Calculations on Sn substituting for Ge (site 2 of 2) in Mo12PtGe3 (Pmmm) (1 in 6) with r2SCAN+SOC (remark: doubtful: it includes the strain energy of another functional's geometry) yield a substitutional energy of 1.0 eV.
Calculations on Mo substituting for Ga in wurtzite GaN (P63mc) (1 in 18) with PET-OMat-S (machine-learned potential) yield a substitutional energy of 2.9 eV.
With BEEF-vdW, we obtain for a silicon dopant on a tin site (SiSn) in tin germanide SnGe3 (R-3m) (sublattice concentration 1/8) (remark: doubtful: it includes the strain energy of another functional's geometry) a substitutional energy of 0.1 eV.
Calculations on Al substituting for C (site 1 of 3) in Ge2Si3C3 (Pm) (1 in 12) with DFT-PBEsol yield a substitutional energy of 1.5 eV.
Calculations on a hydrogen dopant on a nitrogen site (HN) in Ti2ZnN MAX phase (sublattice concentration 1/8) with DFT-r2SCAN yield a substitutional energy of 4.3 eV.
Calculations on a beryllium dopant on a copper site (BeCu) (site 1 of 2) in Cu3AsSe4 (I-42m) (sublattice concentration 1/12) with MACE-MPA-0 (machine-learned potential) yield a substitutional energy of -0.8 eV.
Calculations on a germanium dopant on an antimony site (GeSb) (site 4 of 6) in indium aluminum antimonide In5Al3Sb8 (Amm2) (sublattice concentration 1/16) with DFT-r2SCAN yield a substitutional energy of 0.9 eV.
Calculations on a silicon dopant on a carbon site (SiC) in titanium gold carbide Ti3AuC (Pm-3m) (sublattice concentration 1/8) with MS-B86bl (remark: doubtful: it includes the strain energy of another functional's geometry) yield a substitutional energy of 4.9 eV.
Calculations on a magnesium dopant on a thallium site (MgTl) (site 1 of 2) in rubidium scandium thallium iodide RbScTl2I6 (R3) (sublattice concentration 1/6) with r2SCAN+rVV10 yield a substitutional energy of -0.1 eV.
With optB88-vdW, we obtain for a zinc dopant on a lithium site (ZnLi) in lithium copper aluminum selenide LiCuAl2Se4 (I-4) (sublattice concentration 1/8) (remark: doubtful: it includes the strain energy of another functional's geometry) a substitutional energy of 3.2 eV.
Calculations on a nickel dopant on a zinc site (NiZn) (next to 1 W, 5 Zn and 8 Zr) in Zr-W-Zn compound Zr4WZn3 (P4/mmm) (sublattice concentration 1/12) with optPBE-vdW (remark: doubtful: it includes the strain energy of another functional's geometry) yield a substitutional energy of 0.1 eV.
With DFT-PBEsol, we obtain for a lithium dopant on a chromium site (LiCr) in Cu3Au-type CrPt3 (sublattice concentration 1/8) a substitutional energy of -0.7 eV.
With DFT-r2SCAN, we obtain for a gold dopant on a niobium site (AuNb) in Nb-In compound Nb3In (Pm-3n) (sublattice concentration 1/24) a substitutional energy of -0.5 eV.
Calculations on N substituting for C (next to 6 Ta) in Zr2Ta2MoC5 (C2/m) (1 in 15) with r2SCAN+SOC (remark: doubtful: it includes the strain energy of another functional's geometry) yield a substitutional energy of -1.0 eV.
Calculations on a tellurium dopant on a boron site (TeB) in tantalum boride Ta3B2 (P4/mbm) (sublattice concentration 1/12) with DFT-r2SCAN yield a substitutional energy of 5.1 eV.
With DFT (LDA), we obtain for a titanium dopant on an indium site (TiIn) in indium gallium aluminum antimonide InGaAlSb3 (P2) (sublattice concentration 1/4) (remark: doubtful: it includes the strain energy of another functional's geometry) a substitutional energy of 1.1 eV.